First-principles data

1. HgZn2MgSTe3 in Amm2: PBEsol+D3 mixing energy relative to MgZn3STe3 and MgHg3STe3 in the Amm2 structure -12.79 meV/atom